Ag₃ZnIn [P2₁3, no. 198]
functional: GGA-PBEsol
ΔE_f: -0.01 eV per atom

Cu₃TaTe₃S [R3m, no. 160]
functional: HSEsol
magnetic moment per atom: 0.00 μB/atom

Ca₂Cu(PO₄)₂ [P1̄, no. 2]
functional: Boltzmann equation in r2SCAN+U
proportion of κ_lat due to intermode phonon tunnelling at 300 K (Boltzmann transport, r²SCAN+U): 31.00 %
average frequency-normalised phonon broadening at 300 K from r2SCAN+U Boltzmann transport calculations: 7.40 %

GdNiO₂ [C2/m, no. 12]
functional: HSE
remark: with a line 82% as strong at 678 cm⁻¹
frequency of the highest-intensity Raman-active mode at the HSE06 level: 366 cm-1

Ta₂Mo₂O₁₁ [R3̄m, no. 166]
functional: Meep, on r2SCAN+rVV10 with the gap of HSE06
flat-lens zone efficiency at λ = 633 nm: 33 %

NaSn₂P₂ [R3̄m, no. 166]
functional: r2SCAN+rVV10
compression modulus: 47 GPa

alpha-GaGeTe
functional: MPB, on r2SCAN+rVV10 with the gap of HSE06
minimum center-to-center spacing of two waveguides at a wavelength of 1550 nm: 1049 nm

Ca4SeS3 [Pm-3m]
functional: HSE
ΔE_f: -2.29 eV per atom

BaSm₂CoO₅ [Immm, no. 71]
functional: r2SCAN+U
compression modulus: 136 GPa

BaSrO2 [R-3m]
functional: r²SCAN
r2SCAN-BTE phonon thermal conductivity at 300 K, maximised over all directions: 4.00 W/mK

Sc4CSb2 [I4/mmm]
functional: r²SCAN
mean interband contribution to Im ε between 800 and 2500 nm: 20.9
volume-normalized absorption cross-section of a small spherical particle in water, averaged over λ = 700–1350 nm: 10.1 μm² per μm³
volume-normalized absorption cross-section of a small spherical particle in water, averaged over λ = 400–700 nm: 11.9 μm² per μm³

Al₆C₃N₂ [R3̄m, no. 166]
functional: r²SCAN
shear modulus: 125 GPa
elastic modulus (E): 308 GPa

K₇P [C2/c, no. 15]
functional: r²SCAN
V/N: 68.2 A^3/atom

cubic K₂Sn₂O₃
functional: Boltzmann equation in r2SCAN+rVV10
wave-like tunneling fraction of the lattice thermal conductivity at 300 K from the Boltzmann transport equation with r2SCAN: 15.11 %
ratio of maximum to minimum directional lattice thermal conductivity at 300 K from the Boltzmann transport equation with the r2SCAN functional: 1.00
smallest eigenvalue of the κ_L tensor at 300 K (r2SCAN-BTE): 1.51 W/mK
mean relative phonon linewidth at 300 K (BTE, r2SCAN): 4.05 %
isotropic average of the lattice thermal conductivity tensor at 300 K (Boltzmann transport, r2SCAN meta-GGA): 1.51 W/mK

clinobarylite (BaBe₂Si₂O₇)
functional: r²SCAN
cutoff MFP giving half of the total lattice thermal conductivity at 300 K by the BTE with the r2SCAN meta-GGA: 21.0 nm
isotopically pure average lattice thermal conductivity at 300 K (r2SCAN, BTE): 5.85 W/mK
four-phonon scattering rate of heat-carrying phonons normalized to their total rate at 300 K (Boltzmann equation, r2SCAN functional): 6.0 %

NdCuAg [C2/m]
functional: r²SCAN
V/N: 21.0 A^3/atom